Computed values

* Mg5Zr4 (I4/mmm): EAM (force field) atomic volume 21.9 Å^3/atom
* Al3AgAs2Te2 (P-4m2, no. 115), substitutional Se impurity at the Te site (Se_Te), on 1 of 8 sublattice sites: evGW@r²SCAN calculated largest eigenvalue gap in the neighborhood of the Fermi level 1.571 eV, calculated gap between the highest occupied and lowest unoccupied levels 1.571 eV
* Cd3Mg2Se5 (I-4m2, no. 119): DD-PBE0 calculated largest eigenvalue gap in the neighborhood of the Fermi level 2.493 eV, calculated gap between the highest occupied and lowest unoccupied levels 2.493 eV
* Al4CuNi2(10-11) surface (R-3m, no. 166), 10.4 Å slab: r2SCAN meta-GGA surface energy γ 1.95 J m⁻²
* SmSF(100) surface (P4/nmm, no. 129), 5.8 Å slab: DFT (PBEsol) mean nearest-neighbour (NN) spacing 2.486 Å, slab thickness d between the centres of the outermost atoms 5.882 Å, shortest nearest-neighbor distance 2.250 Å
* WTi2CaO8(010) surface (C2/m, no. 12), 9.6 Å slab: r2SCAN meta-GGA surface energy γ 1.00 J m⁻²
* Ni2CoNaO6 (C2/m, no. 12): HSE06 hybrid DFT calculated largest eigenvalue gap in the neighborhood of the Fermi level 2.930 eV, calculated gap between the highest occupied and lowest unoccupied levels 2.930 eV
* Sc4TiIn5 (P4/mmm): HISS DOS within ~0.2 eV of EF 0.375 states/eV per atom, spin polarization near the Fermi level 36.89 %, maximum atom-resolved spin moment 1.346 μB
* CdPb2SeTe2(110) surface (C2/m, no. 12), 8.3 Å slab: TM valence band maximum below the vacuum level 4.79 eV
* ZnSiO3 (Ibam, no. 72), substitutional Ni impurity at the Si site (Ni_Si), on 1 of 8 sublattice sites: DFT (PBEsol) cell length a 9.378 Å, b 10.91 Å, unit cell dimension c 5.512 Å, average bond length at the dopant site (4 nearest neighbors) 1.790 Å, relative change in volume per atom 0.645 %
* Co2Pd (P-62m), (10-10) surface, 3.9 Å film: HSE06 hybrid DFT calculated E_gap 0.00 eV
* CdPb2SSe2 (C2, no. 5): PET-OMAD-S (machine-learned potential) atomic volume 25.4 Å^3/atom
* Pt3CoFe4(100) surface (I4/mmm, no. 139), 3.8 Å slab: r2SCAN meta-GGA net magnetization 2.07 μB per atom
* Ga3IrY2 (P6_3/mmc, no. 194): DFT (PBEsol) E_f -0.79 eV/atom
* Zn4SSeTe2 (Amm2, no. 38): Stillinger-Weber (force field) Debye temperature ΘD from the average sound velocity 286.2 K
* Zn2MgS2Se(010) surface (Imm2, no. 44), 11.8 Å slab: r2SCAN meta-GGA valence band maximum below the vacuum level 6.23 eV
* RhSrF6 (R-3m, no. 166), neutral H interstitial defect (H_i), 24-atom simulation cell: HISS total spin magnetic moment of the cell 2 μB, maximum atom-resolved spin moment 0.720 μB
* Ti4Co3 (R-3), Nb substituting for Ti (next to 7 Co and 7 Ti), 1 in 16: MACE-MPA-0 (machine-learned potential) substitutional energy 0.62 eV
* Pt6Cu5Al (Cmmm), (010) surface, 11.7 Å film: HSE06 hybrid DFT calculated E_gap 0.00 eV
* Ir2TaTi (P4/mmm, no. 123), substitutional Mo impurity at the Ta site (Mo_Ta), on 1 of 8 sublattice sites: MACE-MPA-0 (machine-learned potential) substitutional energy 0.64 eV
* IrFr3F6 (Fm-3m, no. 225): r2SCAN meta-GGA atomic volume 22.9 Å^3/atom
* cubic CaSiO3 perovskite, substitutional Rh impurity at the Ca site (Rh_Ca), on 1 of 8 sublattice sites: optB88-vdW total spin magnetic moment of the cell 3 μB, maximum atom-resolved spin moment 2.248 μB
* LaSe2 (C2/m, no. 12), substitutional As impurity at the Se site (As_Se) (next to 4 La and 1 Se), on 1 of 16 sublattice sites: HSE06 hybrid DFT (remark: doubtful: it includes the strain energy of another functional's geometry) substitutional energy 1.73 eV
* D022 Al3V, substitutional Cd impurity at the vanadium site (Cd_V), on 1 of 9 sublattice sites: r2SCAN meta-GGA DOS within ~0.4 eV of EF 0.294 states/eV per atom